According to rev-vdW-DF2 on r2SCAN+rVV10 geometries, one Ne atom in densified amorphous SiO2 network (at the bottleneck of one simulation cell, within a ring of 8 Si and 8 O, centered 2 Å from the nearest atom of the unperturbed glass, shortest contact Ne···O 2.31 Å) (remark: not checked against measurements; the glass is a bond-switching model) has a barrier to permeation (highest point of the easiest path through the glass, relative to the free gas) of 0.65 eV and a barrier to diffusion (highest point of the easiest path through the glass, relative to the lowest site) of 0.77 eV.